Task: estimate the HSE06 result for HgZnSe2 (I-42d) (at 4.5 GPa).
Answer: lowest optical phonon at the zone centre (negative if imaginary) 26.01 cm⁻¹

Q: What does HSE06 give for trigonal Ni2LaBaSb2 (P-3m1, trigonal)?
A: The lowest optical phonon at the zone centre (negative if imaginary) is 69.91 cm⁻¹.

Q: What does r2SCAN give for La4Se3O4 (Amm2) (-2.4% biaxial strain in the (010) plane, other dimensions held)?
A: The lowest optical phonon at the zone centre (negative if imaginary) is 34.06 cm⁻¹ and the long-wavelength refractive index (mean over directions) is 2.932.

Task: estimate the MEAM (force field) result for tetragonal Pt4Cu (I4/m, tetragonal) ((001) biaxial strain, ε = -0.8%).
Answer: lowest optical phonon at the zone centre (negative if imaginary) 104.8 cm⁻¹